Computed values

| formula | symmetry | functional | remark | highest phonon wavenumber at q = 0 (without LO–TO splitting) [cm⁻¹] |
|---|---|---|---|---|
| orthorhombic Sm₃RuO₇ | Amm2, orthorhombic | DFT-r2SCAN | without LO-TO splitting | 763 |